Simulation summary

crystal & symmetry & case & theory & share of the lattice thermal conductivity that is tunnelling between modes at 300 K by the Boltzmann equation in a learned potential [%] & share of the heat-carrying phonons' scattering that is by four-phonon collisions at 300 K by the Boltzmann equation in a learned potential [%] & free path beyond which half of the heat is carried at 300 K by the Boltzmann equation in a learned potential [nm] & lattice thermal conductivity along a at 300 K by the Boltzmann equation in a learned potential [W/(m K)] & lattice thermal conductivity along b at 300 K by the Boltzmann equation in a learned potential [W/(m K)] & lattice thermal conductivity along c at 300 K by the Boltzmann equation in a learned potential [W/(m K)] \\
\hline
magnesium tantalate & P42/mnm & temperature: 300 & Boltzmann equation in PET-MAD, on a structure that the potential relaxed and DFT didn't & 17.16 & 11.5 & 7.1 & 3.72 & 3.72 & 3.93 \\